First-principles data

* In7N2PAs4 [Imm2], neutral As vacancy (site 4 of 4), 28-atom cell, from the pure elements: GGA-PBEsol energy of formation 1.64 eV
* InSc2N [Cmcm]: PET-OMAD-S (machine-learned potential) shear modulus (VRH average) 66.23 GPa, VRH Young's modulus 162.9 GPa, Poisson's ratio (Voigt–Reuss–Hill average) 0.230, longitudinal wave speed cL in a polycrystal 5.837 km s⁻¹, isotropic aggregate VS 3.457 km s⁻¹, Debye temperature ΘD from the average sound velocity 448.8 K
* Pd4HfMg3 [P4/mmm]: PET-OMat-S (machine-learned potential) bulk modulus 94 GPa
* Zn3Zr [P63/mmc], tungsten dopant on a zirconium site (WZr), site fraction 1/6: LDA electronic DOS in a window of about ±0.4 eV centered on the Fermi energy 0.415 states/eV per atom